## cubic AgCa (space group #221)
r2SCAN meta-GGA results
net magnetic moment: 0.00 μB/atom